DFT results

compound, system, functional, remark, ¹⁷⁷Hf isotropic hyperfine parameter a_iso [MHz], ¹⁷⁷Hf anisotropic hyperfine parameter b (A∥ = a + 2b) [MHz]
monoclinic HfO2, "complex of a tungsten-on-hafnium substitution and an yttrium-on-hafnium substitution, charge -1, spin 1, about C1 symmetry, nucleus: Hf with 7 O at 2.00 to 2.29 Å, 3.4 Å from the atom with the most spin", DFT-HSE06, hardly checked against measurements for such a metal; the isotropic part lacks core polarization, 4.40, 0.41